DFT results

With r2SCAN molecular dynamics, we obtain for the recoil ejection of HfF from the surface of fluorinated monoclinic HfO2(001), with 7.6 bridging F per nm², then modified (added HF: 0.9 per nm²) (kick along the outward normal to the group HfF as a whole, which has 4 Hf-O and 2 Hf-F bonds to the surface and whose Hf lies 1.74 Å below the highest atom, 1.06 nm² cell at 0 K, one trajectory after a recoil of 14.12 eV, the departing fragment being the kicked atoms with any ligands that hung on them, less any that have broken away) (remark: may be off, as the trajectory didn't conserve energy well) a magnetic moment within the departing fragment's atomic spheres (at 14.8 fs) of 0.00 μB, a magnetic moment within the departing fragment's atomic spheres (at 29.8 fs) of 0.00 μB, a magnetic moment within the departing fragment's atomic spheres (at 46.3 fs) of 0.00 μB, a magnetic moment within the departing fragment's atomic spheres (at 64.3 fs) of 0.00 μB, a magnetic moment within the departing fragment's atomic spheres (at 88.3 fs) of 0.00 μB and a magnetic moment within the departing fragment's atomic spheres (at 119.8 fs) of 0.00 μB.